Calculated properties

| formula | system | functional | remark | initial-state O 1s core-level binding energy shift relative to the O average in the defect-free film [eV] | initial-state chemical shift of the O 1s XPS binding energy from the same atom's defect-free value [eV] |
|---|---|---|---|---|---|
| amorphous InGaZnO4 | O atom (bonded to 2 Ga and 2 Zn; 3.23 Å from the defect) at interstitial H (charge -1; as a hydroxyl; nearest metals Zn at 2.4 Å, In at 2.6 Å, In at 2.6 Å, Zn at 2.8 Å and In at 3.2 Å) | r²SCAN | not checked against measurements; a learned potential made the glass; it may ionize in a larger cell; metals trap two of the electrons, and in HSE06 such forms are almost never as stable as charge +1; includes a lasting rearrangement of the glass; without the cell's charged background, about 0.2 eV higher per unit of positive charge; with the core hole its sign may differ | -0.04 | 0.06 |